When monoclinic Pt2Mg3Ba2 (space group C2/m) is calculated with r²SCAN, the calculated band gap with SOC is 0.00 eV.
When CsAcSnS3 (space group P21/m) is calculated with r²SCAN+rVV10 shifted to the HSE06 gap, the 589 nm index of refraction with vibration direction approximately normal to (100) is 2.20, the refractive index n for 589 nm light polarised at 8° to the c axis is 2.28 and the refractive index nb at 589 nm is 3.03.
We ran r²SCAN on tetragonal BeFr3H5 (space group I4/mcm) and found that its n(H 1s) per atom summed over filled states is 1.3 and its occupied H 1s band center relative to the valence band maximum is -2.04 eV.
When rhombohedral Zr4C2S (space group R-3m) is calculated with r²SCAN, the inverse volume compressibility is 144 GPa.
When monoclinic CoCuLa2O6 (space group P2_1/c) is calculated with r²SCAN+U, the me*[010] is 1.2 m_e, the effective electron mass at 13° to the a* axis is 1.5 m_e and the electron effective mass me* at 13° from c is 1.7 m_e.
When orthorhombic ZnSrBaS3 (space group Pnma) is calculated with r²SCAN+rVV10, the ΔHf is -1.98 eV/atom.
We ran r²SCAN+rVV10 on monoclinic InCdKCl4 (space group P2_1/m) and found that its n(In 5p) per atom summed over filled states is 0.7, its n(Cl 3p) per atom summed over filled states is 5.6 and its occupied Cl 3p band center relative to the valence band maximum is -2.23 eV.
When DyZnPO (space group R-3m) is calculated with r²SCAN, the average Dy Bader charge is 2.07 e, the average Zn Bader charge is 0.65 e, the average P Bader charge is -1.31 e and the average O Bader charge is -1.42 e.